{"compound": "t-phase ZrO2 (P42/nmc) doped with 12.5% Al (cation-site basis) and 6.25% F (anion-site basis)", "system": "stress-free, one quasi-random Zr28Al4O60F4 cell", "method": "GGA-PBEsol", "remark": "not checked against measurements; the tetragonal cell is distorted, and is tetragonal only on average", "mean high-frequency relative permittivity": 5.15}